Simulation summary

Ti$_{33.33}$O$_{66.67}$ glass, Pd on the Ti site (Pd$_{Ti}$), mean over sites by HSE06 (remark: this method failed its lab check; a learned potential made the glass) -> charge-state transition level (2-/4-) referenced to the VBM 3.59 eV, charge-state transition level (2-/4-) under the CBM 0.65 eV
SiAs$_4$Se$_8$ [No. 216], Si monovacancy (V$_{Si}$) by HSE06 (remark: further charges may be stable) -> charge-state transition level (2+/0) referenced to the VBM 0.04 eV, charge-state transition level (2+/0) under the CBM 0.99 eV, charge-state transition level (0/4-) referenced to the VBM 0.52 eV, charge-state transition level (0/4-) under the CBM 0.51 eV
zircon scandium vanadate, N on the O site (N$_{O}$) by r²SCAN with HSE06 band edges (remark: further charges may be stable) -> charge-state transition level (+/-) referenced to the VBM 1.97 eV, charge-state transition level (+/-) under the CBM 2.20 eV
Y$_2$Si$_2$O$_7$ (yttrium disilicate) [No. 11], vanadium on the Y site by r²SCAN with HSE06 band edges (remark: further charges may be stable) -> charge-state transition level (2+/+) referenced to the VBM 1.42 eV, charge-state transition level (2+/+) under the CBM 5.65 eV, charge-state transition level (+/0) referenced to the VBM 2.51 eV, charge-state transition level (+/0) under the CBM 4.56 eV, charge-state transition level (0/-) referenced to the VBM 4.31 eV, charge-state transition level (0/-) under the CBM 2.77 eV
2H-tungsten ditelluride [No. 194], antisite Te on the W sublattice (Te$_{W}$) by DD-RSH-CAM -> charge-state transition level (+/0) referenced to the VBM 0.29 eV, charge-state transition level (+/0) under the CBM 0.90 eV, charge-state transition level (0/-) referenced to the VBM 0.73 eV, charge-state transition level (0/-) under the CBM 0.47 eV, charge-state transition level (-/2-) referenced to the VBM 0.86 eV, charge-state transition level (-/2-) under the CBM 0.33 eV
Al8SbAs7 [F-43m], Sb on Al's site, site 16e at 0.62 0.62 0.62 by DD-RSH-CAM (remark: further charges may be stable) -> charge-state transition level (2+/+) referenced to the VBM 0.71 eV, charge-state transition level (2+/+) under the CBM 1.10 eV, charge-state transition level (+/0) referenced to the VBM 1.14 eV, charge-state transition level (+/0) under the CBM 0.67 eV
rhombohedral LaAlO3 [R-3c], N on O's site next to interstitial H by PBE0 (remark: the host may rearrange around N_O–H_i(+2)) -> charge-state transition level (4+/2+) referenced to the VBM 1.34 eV, charge-state transition level (2+/0) referenced to the VBM 1.45 eV
Sr$_6$ScAl(BO$_3$)$_6$ [No. 148], Gd on the Sr site (Gd$_{Sr}$) by r²SCAN with HSE06 band edges (remark: 4f levels left out) -> charge-state transition level (+/0) referenced to the VBM 5.69 eV, charge-state transition level (+/0) under the CBM 1.20 eV, charge-state transition level (0/-) referenced to the VBM 5.84 eV, charge-state transition level (0/-) under the CBM 1.06 eV
Sr$_2$GeO$_4$ (strontium orthogermanate) [No. 33], O self-interstitial (O$_{i}$) by r²SCAN with HSE06 band edges (remark: further charges may be stable) -> charge-state transition level (2+/+) referenced to the VBM 0.49 eV
zinc-blende CdTe [F-43m], interstitial Ti by r²SCAN+rVV10 with HSE06 band edges (remark: further charges may be stable) -> charge-state transition level (3+/2+) referenced to the VBM 0.35 eV, charge-state transition level (3+/2+) under the CBM 1.22 eV
Ba$_2$NH (barium nitride hydride) [No. 166], Y on the Ba site (Y$_{Ba}$) by r²SCAN with HSE06 band edges (remark: further charges may be stable) -> charge-state transition level (+/0) referenced to the VBM 1.98 eV
stibnite Sb2S3 [Pnma], Cr on Sb's site, site 4c at 0.35 0.25 0.97 by r²SCAN+rVV10 with HSE06 band edges -> charge-state transition level (0/-) referenced to the VBM 1.36 eV, charge-state transition level (0/-) under the CBM 0.46 eV
CuHg2AlTe4 [Pmn21], Gd on Hg's site by HSE06 (remark: 4f levels left out) -> charge-state transition level (+/-) referenced to the VBM 0.89 eV, charge-state transition level (+/-) under the CBM 0.12 eV
Ba5SnTe6 [C2/m], Ba vacancy, site 2a at 0 0 0 by r²SCAN+rVV10 with HSE06 band edges (remark: further charges may be stable) -> charge-state transition level (4+/2+) referenced to the VBM 0.35 eV, charge-state transition level (4+/2+) under the CBM 1.95 eV
CaY$_2$ZrO$_6$ [No. 146], Ca monovacancy (V$_{Ca}$) by HSE06 -> charge-state transition level (3+/2+) referenced to the VBM 0.93 eV
chalcopyrite GaAlAs2 [I-42d], interstitial Al by HSE06 -> charge-state transition level (3+/+) referenced to the VBM 0.31 eV, charge-state transition level (3+/+) under the CBM 1.77 eV
SrCa3Ge2 [Pmc21], Ge vacancy, site 2a at 0 0.36 0.76 by DD-RSH-CAM (remark: further charges may be stable) -> charge-state transition level (2+/+) referenced to the VBM 0.59 eV, charge-state transition level (2+/+) under the CBM 0.16 eV
kesterite Ag2ZnGeS4 [I-4], V on Zn's site by DD-RSH-CAM -> charge-state transition level (+/0) referenced to the VBM 1.58 eV, charge-state transition level (+/0) under the CBM 1.10 eV
zircon-type ZrSiO$_4$, pair made of F on the O site and F on the O site (F$_{O}$–F$_{O}$) by PBE0 (remark: the host may rearrange around F_O–F_O(-1)) -> charge-state transition level (-/2-) referenced to the VBM 6.64 eV
Al$_{17}$O$_{21}$N$_3$ [No. 1], C on the N site (C$_{N}$), site 1a at 0.48 0.24 0.51 by r²SCAN with HSE06 band edges -> charge-state transition level (3+/2+) referenced to the VBM 0.14 eV
monazite-type lanthanum vanadate, O monovacancy (v$_{O}$), site 4e at 0.39 0.22 0.12 by HSE06 (remark: further charges may be stable) -> charge-state transition level (+/0) referenced to the VBM 3.49 eV, charge-state transition level (+/0) under the CBM 1.66 eV
ordered Hf$_{0.5}$Ti$_{0.5}$O$_2$ [No. 13], Nb on the Ti site (Nb$_{Ti}$) by r²SCAN with HSE06 band edges (remark: further charges may be stable) -> charge-state transition level (+/0) referenced to the VBM 4.06 eV, charge-state transition level (+/0) under the CBM 0.77 eV
Ba$_2$Si (dibarium silicide) [No. 62], Al on the Si site (Al$_{Si}$) by HSE06 -> charge-state transition level (0/-) referenced to the VBM 0.25 eV, charge-state transition level (0/-) under the CBM 0.05 eV
tetragonal lead titanate [No. 99], Nb on the Ti site (Nb$_{Ti}$) by r²SCAN with HSE06 band edges (remark: further charges may be stable) -> charge-state transition level (+/0) referenced to the VBM 2.93 eV, charge-state transition level (+/0) under the CBM 0.13 eV